Simulation summary

Calculations on a top Mn atom (originally bonded to 5 Cl) carrying 1 CH3COO (the surface has 1 Cl fewer) on MnCl2(10-14) surface (1.58 nm² cell) with r2SCAN+rVV10 yield a Bader charge on Mn of 1.43 e, a sum of the Bader charges of the ligands of -0.77 e, a Mn atom outward displacement of -0.16 Å, a smallest bond length linking the manganese atom to the surface of 2.39 Å and a number of bonds anchoring the manganese atom to the surface that remain of 4.